DFT results

compound  case  theory  remark  adsorption energy of the intact molecule, negative when bound [eV]
amorphous HfO2 with 6.7 OH per nm²  (cyclopentadienyl)tris(dimethylamido)hafnium adsorbed on a full inhibitor layer of pyrrole (bound by pyrrole + OH* → C4H4N* + H2O; 3.3 per nm²), less one molecule per cell,, 1.19 nm² cell  ωB97M-V//r²SCAN+rVV10  not checked against measurements; one patch of a glass that a learned potential made  -1.50
amorphous Si3N4 with 4.3 NH2 and 4.3 NH per nm²  tetrakis(dimethylamido)hafnium adsorbed on a full inhibitor layer of butanoic acid (bound by nPrCOOH + NH2* → C4H7O2* + NH3; 4.3 per nm²), less one molecule per cell,, 1.16 nm² cell  HSE06-D3(BJ)//r²SCAN+rVV10  not checked against measurements; one patch of a glass that a learned potential made; the slab has a lower form  -0.74
bare W(110)  (cyclopentadienyl)tris(dimethylamido)hafnium adsorbed on a full inhibitor layer of acetylacetone (enol) (bound by Hacac → C5H7O2* + ½ H2; 2.7 per nm²), 1.48 nm² cell  optB88-vdW//r²SCAN+rVV10  not checked against measurements  -0.97
amorphous SiO2 with 4.1 OH per nm²  HfCl4 adsorbed on a full inhibitor layer of pivalic acid (bound by tBuCOOH + OH* → C5H9O2* + H2O; 2.8 per nm²), 1.45 nm² cell  HSE06-D3(BJ)//r²SCAN+rVV10  not checked against measurements; one patch of a glass that a learned potential made; the slab has a lower form  -1.17